First-principles data

pre-reaction complex of the gas-phase protolysis W(NH2)3Cl2 + NH3 → W(NH2)4Cl + HCl, doublet by ωB97X-D3(BJ) -> interatomic distance R(W-Cl) for the bond cleaved during the reaction 2.36 Å, MBO of the W–Cl bond that breaks in the reaction 0.95, interatomic distance R(H-N) for the bond cleaved during the reaction 1.01 Å, MBO of the H–N bond that breaks in the reaction 0.96, W–N separation for the bond created by the reaction 2.35 Å, MBO of the W–N bond that forms in the reaction 0.39